First-principles data

## CoAuO2 (#194)
r²SCANh results
energy of formation: -0.95 eV/atom

## Be2SnGeP4 (#115)
DFT-r2SCAN results
energy of formation: -0.30 eV/atom

## Hf2Ti3NbN6 (P4/mmm)
DFT-r2SCAN results
energy of formation: -1.77 eV/atom

## Cs2CoTeO6 (#164)
r²SCAN+U results
energy of formation: -1.39 eV/atom

## Zr6TaN8 (#225)
DFT-r2SCAN results
energy of formation: -1.80 eV/atom

## Sc2CS (#166)
DFT-r2SCAN results
energy of formation: -1.55 eV/atom

## rock salt strontium monotelluride
DFT-r2SCAN results
energy of formation: -2.04 eV/atom

## BeSiP2 (#122)
DFT-HSE06 results
energy of formation: -0.46 eV/atom

## ZnBeS2 (P-4m2)
DFT-r2SCAN results
energy of formation: -1.07 eV/atom

## Mn2Fe3Ni3 (#160)
DFT-r2SCAN results
energy of formation: -0.09 eV/atom

## ZnBeO2 (#122)
DFT-HSE06 results
energy of formation: -2.15 eV/atom

## AlCrMoO6 (#102)
r²SCAN+U results
energy of formation: -2.43 eV/atom

## Al3Ti4Ta2NbO20 (C2/m)
DFT-r2SCAN results
energy of formation: -3.22 eV/atom

## As2Te2Se (P21)
rev-vdW-DF2 results
energy of formation: 0.01 eV/atom

## Si3C2N6 (R-3c)
DFT-HSE06 results
energy of formation: -0.25 eV/atom

## Ag4Co3IrO8 (R-3m)
r²SCAN+U results
energy of formation: -0.84 eV/atom